{"formula": "hexagonal close-packed Ti", "case": "T/K = 300", "xc": "DFT (r2SCAN)", "remark": "metallic, and in good metals electrons carry most of the heat; the lattice part leaves out scattering by electrons, so may be too high", "Wiedemann–Franz electronic thermal conductivity at 300 K [W/m-K]": 16, "lattice thermal conductivity κL [W/m-K]": 16, "kL (no isotope scattering) [W/m-K]": 16, "phonon thermal conductivity for a grain size of 100 nm [W/m-K]": 13, "lattice contribution to the thermal diffusivity [mm²/s]": 7.0, "ρc_v [MJ/(m³ K)]": 2.23, "heat-capacity-weighted phonon–phonon linewidth in per cent of frequency": 1.6, "expt.": "thermal conductivity 21.9 W/(m K) (hcp)"}
{"formula": "tetrataenite (FeNi)", "case": "T/K = 300", "xc": "DFT (r2SCAN)", "remark": "metallic, and in good metals electrons carry most of the heat; the lattice part leaves out scattering by electrons, so may be too high", "κe at 300 K (Wiedemann–Franz, PBEsol) [W/m-K]": 270, "lattice thermal conductivity κL in the a direction [W/m-K]": 42, "LTC along the b-axis [W/m-K]": 42, "lattice thermal conductivity along the c axis [W/m-K]": 33}
{"formula": "epsilon-TaN", "sg": "P-62m, no. 189", "case": "T/K = 300", "xc": "DFT (r2SCAN)", "remark": "metallic, and in good metals electrons carry most of the heat; the lattice part leaves out scattering by electrons, so may be too high", "Wiedemann–Franz electronic thermal conductivity at 300 K [W/m-K]": 64, "lattice thermal conductivity κL [W/m-K]": 200, "kL (no isotope scattering) [W/m-K]": 200, "phonon thermal conductivity for a grain size of 100 nm [W/m-K]": 49, "lattice contribution to the thermal diffusivity [mm²/s]": 77, "ρc_v [MJ/(m³ K)]": 2.63, "heat-capacity-weighted phonon–phonon linewidth in per cent of frequency": 0.13, "expt.": "thermal conductivity 8.31 W/(m K) (ε, hexagonal)"}
{"formula": "isoferroplatinum (FePt3)", "case": "T/K = 300", "xc": "DFT (r2SCAN)", "remark": "metallic, and in good metals electrons carry most of the heat; the lattice part leaves out scattering by electrons, so may be too high", "κe at 300 K (Wiedemann–Franz, PBEsol) [W/m-K]": 33, "lattice thermal conductivity κL [W/m-K]": 5.3, "kL (no isotope scattering) [W/m-K]": 5.3, "phonon thermal conductivity for a grain size of 100 nm [W/m-K]": 3.9, "lattice contribution to the thermal diffusivity [mm²/s]": 2.0, "ρc_v [MJ/(m³ K)]": 2.72, "heat-capacity-weighted phonon–phonon linewidth in per cent of frequency": 1.8}